Calculated properties

Task: estimate the PBEsol on HSE06 geometries result for the Y-Ge pair (Y_Al–Ge_Al) in corundum (Al₂O₃) (charge 0, spin 1/2, about C3 symmetry, nucleus: O with 3 Al at 1.84 to 1.96 Å and 1 Ge at 1.98 Å, 1.98 Å from the atom with the most spin, mean of 3 alike) (remark: this charge is never the stable one).
Answer: isotropic ¹⁷O hyperfine coupling a -116 MHz, axial ¹⁷O hyperfine coupling b (A∥ = a + 2b) -17.6 MHz, quadrupole coupling eQVzz/h of ¹⁷O 2.47 MHz and net spin on the atom (in its Voronoi cell) 0.111 electrons

Q: What does optB88-vdW on rev-vdW-DF2 geometries give for an ordered monolayer of the amine C12H27N (R-NH2 → RNH2*, R = dodecyl) on bare CoSi2(111), ending in a Si-Co-Si trilayer (remark: not checked against measurements; a small difference, which magnifies errors; at one density or more, not every molecule is bonded to the surface)?
A: The reaction energy per added molecule (on going from 3.28 to 4.10 per nm², negative if favourable) is -1.8 eV and the reaction energy per added molecule (on going from 4.10 to 5.47 per nm², negative if favourable) is 0.6 eV.

Task: estimate the HSE result for the Sc-C pair (Sc_Hf–C_O) in ordered Hf₀.₅Zr₀.₅O₂ [Pc] (polar orthorhombic phase, alternating Hf/Zr (001) layers, charge state +2, S = 1/2, O site coordinated by 1 Hf and 2 Zr (average distance 2.11 Å), approximately C1 symmetry).
Answer: net spin on all the C atoms 0.54 electrons, net spin on all the Hf atoms 0.00 electrons, net spin on all the O atoms 0.26 electrons, net spin on all the Sc atoms 0.08 electrons and net spin on all the Zr atoms 0.12 electrons

Task: estimate the r²SCAN result for an H atom (neighbours Ga at 1.72 Å (which has 4 O), In at 2.01 Å (5 O); nearest O at 2.52 and 2.53 Å) at an O vacancy holding one H (charge +1; as H on metal; the missing O was bonded to 1 In and 2 Ga; nearest metals Ga at 1.9 Å, In at 2.3 Å, Ga at 2.5 Å, Ga at 2.8 Å and Ga at 3.5 Å) in In-Ga-O in the amorphous phase (In:Ga at. ratio 1:2) (remark: such values missed their lab check, which had only other elements; a learned potential made the glass).
Answer: quadrupole coupling C_Q of ²H 0.053 MHz and field-gradient asymmetry η 0.23

Task: estimate the r²SCAN+rVV10 result for a cluster of 3 ruthenium atoms on the (100) face of silicon (2×1 reconstruction), with one OH and one H coadsorbed on every dimer and all OH lined up on one side of the row (putative ground state, reactive adsorption included) (remark: may include a change of the surface itself; an atom lies within the surface; the lowest form lies wholly beneath the top layer; it reacts with the surface, and a lower structure may well be missing).
Answer: adhesion energy against the free cluster frozen in this shape (positive if bound) 15.47 eV

Q: What does r²SCAN+rVV10//rev-vdW-DF2 give for Al(CH₃CH(CH₂)CH₃)3Cl(ad) → Al(CH₃CH(CH₂)CH₃)3(ad) + Cl(ad) on RuAl(100) (Al-terminated) (remark: this method puts whole depositions too far uphill)?
A: The reaction energy (each species adsorbed separately) is -0.10 eV.

Task: estimate the RPBE on rescaled r²SCAN geometries result for N trapped at a vacancy of C in Mo2C [Pbcn] (N next to 6 Mo, including the vacancy's formation, N taken from N2 gas, removed C referred to the pure element) (remark: not checked against measurements).
Answer: solution energy (without zero-point energy) 0.07 eV and solution energy (with zero-point energy from r2SCAN) 0.09 eV

Q: What does HSE06 on r²SCAN geometries give for an O atom (bonded to 3 In and 1 Zn; to 3 In and 2 Zn without the defect; 1.50 Å from the defect) at an O vacancy (charge +2; the missing O was bonded to 2 In, 1 Ga and 1 Zn; nearest metals Ga at 2.0 Å, In at 2.1 Å, Zn at 2.2 Å, In at 2.2 Å and In at 3.4 Å) in amorphous phase of In-Ga-Zn-O with 3:2:1 cation stoichiometry (remark: such values missed their lab check; a learned potential made the glass; the sign means little, as η is near 1)?
A: The quadrupole coupling C_Q of ¹⁷O is -2.91 MHz.

Task: estimate the r²SCAN result for an extra W atom in amorphous Ta3N5 (charge +3, Fermi level at mid-gap, mean over cells' lowest sites) (remark: not checked against measurements; a learned potential made the glass; charge or spin leaves the guest in some cells; the glass settled further in some cells; an electronic state is unsure).
Answer: solution energy (against bulk W) -2.99 eV and solution energy (against a free W atom) -10.91 eV

Q: What does HSE06 ΔSCF give for a Ga atom (bonded to 2 O at 1.81 to 1.85 Å, 1 N at 2.20 Å and 1 Si at 2.48 Å; 1.3 Å from the defect's centre; 1.4 Å into the amorphous SiO2 from the interface at the N face (000-1) of GaN) at an O vacancy (charge 0; 1.7 Å into the amorphous SiO2 from the interface at the N face (000-1) of GaN) in a stack of SiO₂/GaN stack with interfaces on the polar GaN faces (remark: atoms' shifts narrowly missed their lab check; one small model of the interface; includes this model's interface dipole)?
A: The core-level Ga 2p binding-energy shift (relative to the mean line inside the GaN without the defect) is -0.21 eV.

Q: What does r²SCAN molecular dynamics give for one impact of a neutral 25 eV Kr atom on Mo(110)(2×1)-O at half-monolayer coverage, threefold-hollow sites (θ = 0°, aim point 0.1 Å from the topmost Mo atom, impact parameters 1.77 Å to O at 1.1 Å above the top and 1.78 Å to O at 1.1 Å above the top, T = 0 K, depth positive below the host's topmost atom and negative above) (remark: one trajectory, not a mean)?
A: The kinetic energy of the slab (at 1.3 fs) is 0.00 eV, the kinetic energy of the slab (at 9.8 fs) is 0.00 eV, the kinetic energy of the slab (at 18.4 fs) is 0.02 eV, the kinetic energy of the slab (at 27.3 fs) is 0.31 eV, the kinetic energy of the slab (at 37.4 fs) is 2.32 eV and the kinetic energy of the slab (at 40 fs) is 4.22 eV.

Q: What does B3LYP-D4/C-PCM give for water attack on cluster-modeled SiGe (Si(GeH₃)(OH)F-GeH₃) with Si-Ge bond rupture in aqueous solution (in neat water with 3 additional explicit waters, associative route) (remark: this method missed its lab check; ωB97M-V's barriers for Ge and SiGe are far above those from measured etch rates)?
A: The Gibbs energy rise at 25 °C (between the two points that set ωB97M-V's barrier) is 78.6 kJ/mol.

Task: estimate the GGA-PBEsol result for Mn diffusion along the Σ17 (410)[001] symmetric tilt grain boundary in fcc Cu (remark: the same calculation in r2SCAN missed its lab check).
Answer: segregation energy from its most stable site in bulk Cu (negative if bound) -0.40 eV

Q: What does r²SCAN-D4//ωB97X-D3(BJ) give for the reactant complex of the gas-phase protolysis MoO2Br2 + CH3SH → MoO2(CH3S)Br + HBr (singlet) (remark: not checked against measurements)?
A: The enthalpy at 298 K relative to the separated reactants is -32.3 kJ/mol.

Task: estimate the r²SCAN molecular dynamics result for the recoil ejection of Ti from the surface of clean TiN(100) after substituting O for N at 1.4 nm⁻² (outward normal kick of 8.854 eV, Ti site with 4 Ti-N and 1 Ti-O bonds to the surface, 0.20 Å down from the uppermost atom, 0.71 nm² surface cell at 0 K, one trajectory).
Answer: force pulling the Ti back (at 106.56 fs) 0.55 eV/Å and force pulling the Ti back (at 137.43 fs) 0.31 eV/Å

Q: What does r²SCAN+rVV10 give for the reaction AsH3(g) → AsH2* + H* (dissociative adsorption; AsH2 goes to the Al atom and H to the N atom) at two bonded surface atoms (bare Al and bare N) on clean AlN(112̄0) slab (in-plane supercell area of 1.07 nm²)?
A: The As-Al distance at the transition state (a bond that the reaction forms) is 2.72 Å, the H-N distance at the transition state (a bond that the reaction forms) is 1.45 Å, the As-H distance at the transition state (a bond that the reaction breaks) is 1.83 Å and the lower bound on the transition state's imaginary frequency is 1158 cm-1.

Q: What does r²SCAN+rVV10//rev-vdW-DF2 give for the reaction AlH(CH3)2* → Al(CH3)2* + H* on Al-terminated γ-TiAl(110) precovered with 8.8 Cl per nm² (in-plane cell area 1.37 nm²) (remark: the same calculation in rev-vdW-DF2 missed its lab check on clean surfaces' barriers; the layer has a lower arrangement that the search missed; the surface itself rearranges; counts from the reactant's rearranged layer; the top may be too high, as its layer is in a higher form than the reactant's; the search may have missed a lower arrangement of the layer; may include a further rebuilding of the surface; the layer is metastable; any barrier to entering the layer is left out; the slab's lower magnetic state isn't used)?
A: The energy of the transition state relative to the gas-phase reactant is -0.93 eV.

Task: estimate the ωB97M-V/SMD//B3LYP-D4 result for the first transition state in the aqueous cleavage of the Si-N bond of Si(NH2)2-NH in the ring Si(NH2)2NH(SiH2NH)3 (a cluster model of silicon nitride) by HF with H3O⁺ (3 further explicit waters, etchant at 1 mol/L, its parts already together, associative path; at this point: Si-O forms).
Answer: Si-N Wiberg bond order (bond to the leaving group) 0.85, intrinsic atomic orbital charge on the central Si 1.76 e, intrinsic atomic orbital charge on the leaving N -1.19 e and Si-O Wiberg bond order (forming bond) 0.14

Task: estimate the PBEsol ΔSCF on r²SCAN+rVV10 geometries result for a surface Ni atom (bonded to H and 9 Ni; level with the adsorbate-free surface's top heavy atom; one of 4 alike) beside the adsorbed product of the step H2 → H* + H* (H2 dissociates at a bond to H) on Ni(111) (clean surface) (1.20 nm⁻² coverage) (remark: its calibration, in a metal, may not carry over; the product may have lower forms; about the mean of a spin-split line).
Answer: core-level Ni 2p3/2 binding energy (from the Fermi level, calibrated to one measured line) 851.89 eV

Task: estimate the HSE06+D3(BJ)//r²SCAN+rVV10 result for a 6-atom Ti cluster on the bare m-HfO₂(1̄11) surface (most stable configuration found, no reaction with the surface) (remark: the same calculation in r2SCAN+rVV10 missed its lab check; rests on an intact structure that is metastable against reacting with the surface).
Answer: binding energy per atom against isolated adatoms (positive if bound) 0.94 eV and binding energy per atom against free atoms (positive if bound) 3.58 eV

Q: What does PBE0-D3(BJ)//ωB97X-D3(BJ) give for the gas-phase insertion Nb(CH3)3Cl2 + SiF2 → Nb(SiF2CH3)(CH3)2Cl2 (remark: the same calculation in ωB97M-V missed its lab check on transition metals' reaction enthalpies)?
A: The reaction enthalpy at 298 K is -174.9 kJ/mol.

Task: estimate the HSE06-D3(BJ)//r²SCAN+rVV10 result for the reaction O-H* + WF6 → O-WF5* + HF (first ligand exchange) on tetragonal α-cristobalite SiO₂(101), 2.4 OSiMe3 nm⁻² plus 2.4 OH nm⁻² (in-plane supercell area of 1.63 nm²).
Answer: lowest unoccupied level of the slab (after the step, with any gaseous product gone, relative to vacuum) -4.44 eV

Q: What does HSE06 on r²SCAN geometries give for an In atom (bonded to 6 O; 3.78 Å from the defect) at interstitial H (charge +1; as a hydroxyl; nearest metals In at 2.4 Å, Ga at 2.4 Å, Ga at 2.5 Å, In at 2.6 Å and In at 3.8 Å) in In-Ga-O in the amorphous phase (In:Ga at. ratio 1:1) (remark: such values missed their lab check, which had only other elements; a learned potential made the glass)?
A: The quadrupole coupling C_Q of ¹¹⁵In is -244 MHz.

Q: What does r²SCAN+rVV10 give for the reaction O-H* + InMe2(OiPr) → O-InMe(OiPr)* + CH4 (first ligand exchange) on bixbyite In₂O₃(111) with a bridging hydroxyl coverage of 3.4 OH/nm² (A = 1.78 nm² per surface cell) (remark: not checked against measurements)?
A: The adsorption energy before reaction (negative if bound) is -2.79 eV, the reaction energy (from the separated reactants to the separated products) is -2.42 eV, the reaction energy (from the separated reactants to the adsorbed products, before desorption) is -2.63 eV and the desorption energy of the gaseous product is 0.21 eV.

Q: What does GGA-PBEsol give for Ni₅Al₃ in the amorphous state (melt-quenched, ferromagnetic initial moments) (remark: a learned potential made the glass)?
A: The shortest distance from Al to the nearest Al is 2.52 Å, the shortest distance from Al to the nearest Ni is 2.21 Å and the shortest distance from Ni to the nearest Ni is 2.24 Å.

Q: What does rev-vdW-DF2 give for Ru(hfac)2(CO)2 adsorbed on Ru(0001) precovered with 23.9 B per nm² (1.59 nm² cell, hfac: hexafluoroacetylacetonate) (remark: the search may have missed a lower arrangement of the layer)?
A: The longest C-F bond length within the adsorbate is 1.37 Å.

Q: What does HSE06-D3(BJ)//r²SCAN+rVV10 give for the reaction Si(SiH3)4(g) → Si(SiH3)3* + SiH3* (dissociative adsorption; Si(SiH3)3 goes to the Ge adatom and SiH3 to the Ge rest atom) at an adatom and the nearest rest atom (bare Ge and bare Ge) on clean Ge(111)-2×2 with adatoms (1.66 nm² cell) (remark: not checked against measurements)?
A: The adsorption energy before reaction (negative if bound) is -0.89 eV and the reaction energy (from the separated reactants to the product) is -1.97 eV.

Task: estimate the optB88-vdW//rev-vdW-DF2 result for the reaction WCl5(g) + 5/2 CH3OH(g) → W(s) + 5/2 HCHO(g) + 5 HCl(g) (remark: this method missed its lab check, putting depositions too far uphill).
Answer: electronic reaction energy 3.85 eV, reaction free energy with each gas at 1 bar (200 °C) 0.71 eV, reaction free energy with each gas at 1 bar (300 °C) 0.19 eV and reaction free energy with each gas at 1 bar (400 °C) -0.33 eV

Task: estimate the DD-RSH-CAM result for a substitutional B impurity at the O site in sinoite (Si₂ON₂).
Answer: lowest stable charge -3 e

Task: estimate the HSE result for a Ga antisite on the Sb site in GaSb-I (minimum-energy configuration at every charge state) (remark: the spin is unsure; a charge isn't stable at this strain; not checked against measurements).
Answer: change in formation energy at +2% biaxial strain in the (001) plane in the most favourable orientation (charge 0) -38 meV

Task: estimate the HSE06 on r²SCAN geometries result for an O atom (bonded to 1 In and 3 Zn; 3.11 Å from the defect) at an O vacancy (charge 0; the missing O was bonded to 2 In and 1 Zn; nearest metals In at 1.2 Å, In at 2.1 Å, Zn at 2.2 Å, Zn at 3.1 Å and In at 3.4 Å) in In-Zn-O in the amorphous phase (In:Zn at. ratio 5:1) (remark: such values missed their lab check; a learned potential made the glass).
Answer: quadrupole coupling C_Q of ¹⁷O -3.66 MHz

Q: What does RPBE on rescaled r²SCAN geometries give for an isolated 0.42 nm thick (112̄0) slab of Al₃Pd₂ [P3̄m1] (at 300 K, for charge transport in the [0001] direction in a slab of 2 atomic planes) (remark: not checked against measurements)?
A: The ballistic conductance per width (Fermi level shifted by -0.2 eV) is 5.07 G₀/nm, the ballistic conductance per width (Fermi level shifted by -0.1 eV) is 5.55 G₀/nm, the ballistic conductance per width (Fermi level shifted by +0.1 eV) is 4.76 G₀/nm and the ballistic conductance per width (Fermi level shifted by +0.2 eV) is 4.04 G₀/nm.